First-principles data

- the reaction AlCl3* → AlCl2* + Cl* on Al-terminated Al3Ti(110) precovered with 8.6 Br per nm², 1.4 nm² cell: r2SCAN+rVV10//rev-vdW-DF2 (remark: the same calculation in rev-vdW-DF2 missed its lab check on clean surfaces' barriers; the surface itself rearranges; the layer has a lower arrangement that the search missed; the layer rearranges into a higher form than its reference, and a lower one may exist; may include a further rebuilding of the surface; only an estimate, as no saddle converged) activation barrier relative to the adsorbed reactant 1.26 eV